Crystal & Symmetry & Theory & Electron effective mass [m_e] \\
\hline
SnB₅O₇F₃ & Cmc2₁, no. 36 & r²SCAN & 3.40 \\